With r²SCAN, we obtain for BaCuInS3 (Cmcm) a conduction-band density-of-states effective mass of 0.29 m₀, a CB effective density of states at room temperature of 3.9e+18 per cm³, a CB1–CB2 separation of 1.14 eV, an effective mass (holes) of 2.0 m₀, a DOS effective mass m*_DOS (holes) of 3.8 m₀ and a valence-band effective DOS at room temperature of 1.9e+20 per cm³.
With r2SCAN+U, we obtain for NaTlWF6 (P-31c) a conduction-band density-of-states effective mass of 15 m₀, a CB effective density of states at room temperature of 1.5e+21 per cm³, a separation between the lowest conduction band and the next one of the same spin of 0.00 eV, an energy of the opposite-spin conduction band minimum above the CBM of 0.92 eV, an effective mass (holes) of 5.1 m₀ and a DOS effective mass m*_DOS (holes) of 3.9 m₀.